Simulation summary

Ge4Mn3Pr2 [P21/c]
functional: PBE
V/N: 19.2 A^3/atom

Mg2CdZnO4 [P4/mmm]
functional: PBE
polycrystalline shear modulus in the Voigt-Reuss-Hill approximation: 73.71 GPa
Hill-averaged Young's modulus: 189.2 GPa
C11: 223.5 GPa
C12: 108.4 GPa
C13: 105.8 GPa

S3SeTaW, atomically thin sheet, uniaxial strain ε_yy = +1%, y in-plane and ⊥ shortest lattice vector
functional: PET-OMAD-S (machine-learned potential)
ΔE vs. the undeformed cell: 0.893 meV/atom
uniaxial stress as force per unit width (positive for tension): 0.933 N/m

AlO3Sc [P3m1]
functional: PBEsol
polycrystalline shear modulus in the Voigt-Reuss-Hill approximation: 52.83 GPa
Hill-averaged Young's modulus: 134.2 GPa
C11: 330.9 GPa
C12: 121.5 GPa
C13: 46.46 GPa
experiment: AlO3Sc (perovskite, Pnma): shear modulus 140 GPa (isotropic aggregate)